First-principles data

1. baddeleyite-type HfO₂, interstitial Co (Coᵢ), net spin 2 μB at charge +3 and 1 μB at charge +2: r²SCAN (remark: such values missed their lab check) E_rel (q = +3, from the q = +2 geometry) 0.76 eV, Huang–Rhys S of the final charge state +3 after a vertical transition at the geometry of charge state +2 17, ħω_eff, charge state q = +3, along the +3/+2 configuration coordinate 36 meV, E_rel (q = +2, from the q = +3 geometry) 0.79 eV, Huang–Rhys S of the final charge state +2 after a vertical transition at the geometry of charge state +3 17, ħω_eff, charge state q = +2, along the +3/+2 configuration coordinate 36 meV
2. wurtzite GaN (P63mc), vacancy of Ga, net spin 3 μB at charge 0 and 2 μB at charge -1: HISS (remark: the spin is unsure; such values missed their lab check) E_rel (q = 0, from the q = -1 geometry) 0.68 eV, Huang–Rhys S of the final charge state 0 after a vertical transition at the geometry of charge state -1 16, ħω_eff, charge state q = 0, along the 0/-1 configuration coordinate 37 meV, E_rel (q = -1, from the q = 0 geometry) 0.71 eV, Huang–Rhys S of the final charge state -1 after a vertical transition at the geometry of charge state 0 16, ħω_eff, charge state q = -1, along the 0/-1 configuration coordinate 39 meV
3. diamond cubic Si (Fd-3m), Ga on Si's site next to interstitial C, net spin 0 μB at charge +1 and 1 μB at charge 0, in a metastable form at charge +1: HISS (remark: one charge would lose its carrier to a band; such values missed their lab check) E_rel (q = +1, from the q = 0 geometry) 0.06 eV, Huang–Rhys S of the final charge state +1 after a vertical transition at the geometry of charge state 0 2.3, ħω_eff, charge state q = +1, along the +1/0 configuration coordinate 27 meV, E_rel (q = 0, from the q = +1 geometry) 0.07 eV, Huang–Rhys S of the final charge state 0 after a vertical transition at the geometry of charge state +1 2.3, ħω_eff, charge state q = 0, along the +1/0 configuration coordinate 28 meV
4. 4H-SiC (P6₃mc), interstitial W (Wᵢ), net spin 1 μB at charge +3 and 0 μB at charge +2: HSE (remark: such values missed their lab check) E_rel (q = +3, from the q = +2 geometry) 0.38 eV, Huang–Rhys S of the final charge state +3 after a vertical transition at the geometry of charge state +2 11, ħω_eff, charge state q = +3, along the +3/+2 configuration coordinate 29 meV, E_rel (q = +2, from the q = +3 geometry) 0.42 eV, Huang–Rhys S of the final charge state +2 after a vertical transition at the geometry of charge state +3 11, ħω_eff, charge state q = +2, along the +3/+2 configuration coordinate 30 meV
5. monoclinic ZrO₂, Ru dopant on a Zr site (Ru_Zr), net spin 0 μB at charge -2 and 1 μB at charge -3: r²SCAN (remark: a lower electronic state was found; one charge is never the lowest (negative U); one charge would lose its carrier to a band; such values missed their lab check) E_rel (q = -2, from the q = -3 geometry) 2.17 eV
6. InGaZnO₄ (P2/m), P dopant on an O site (P_O), with its cations ordered, on the O site with 2 Ga + 2 Zn neighbours at a mean 2.03 Å, net spin 1 μB at charge 0 and 0 μB at charge -1, in a metastable form at charge -1: r²SCAN (remark: one charge is never the lowest (negative U); such values missed their lab check) E_rel (q = 0, from the q = -1 geometry) 0.85 eV, Huang–Rhys S of the final charge state 0 after a vertical transition at the geometry of charge state -1 41, ħω_eff, charge state q = 0, along the 0/-1 configuration coordinate 16 meV, E_rel (q = -1, from the q = 0 geometry) 0.79 eV, Huang–Rhys S of the final charge state -1 after a vertical transition at the geometry of charge state 0 37, ħω_eff, charge state q = -1, along the 0/-1 configuration coordinate 16 meV
7. α-Al₂O₃ (R3̄c), O vacancy (V_O), net spin 1 μB at charge -1 and 0 μB at charge -2: r²SCAN (remark: one charge is never the lowest (negative U); one charge would lose its carrier to a band; such values missed their lab check) E_rel (q = -1, from the q = -2 geometry) 1.46 eV, Huang–Rhys S of the final charge state -1 after a vertical transition at the geometry of charge state -2 27, ħω_eff, charge state q = -1, along the -1/-2 configuration coordinate 45 meV, ħω_eff, charge state q = -2, along the -1/-2 configuration coordinate 46 meV, free-to-bound emission linewidth at 0 K (hole capture in charge state -2) 0.71 eV
8. beta-Si₃N₄, Mg dopant on a Si site next to a N vacancy (Mg_Si–V_N), on the N site with 3 Si neighbours at a mean 1.73 Å, net spin 0 μB at charge +1 and 1 μB at charge 0: HSE (remark: one charge is never the lowest (negative U); such values missed their lab check) E_rel (q = +1, from the q = 0 geometry) 1.73 eV, Huang–Rhys S of the final charge state +1 after a vertical transition at the geometry of charge state 0 55, ħω_eff, charge state q = +1, along the +1/0 configuration coordinate 28 meV, E_rel (q = 0, from the q = +1 geometry) 2.17 eV, Huang–Rhys S of the final charge state 0 after a vertical transition at the geometry of charge state +1 54, ħω_eff, charge state q = 0, along the +1/0 configuration coordinate 38 meV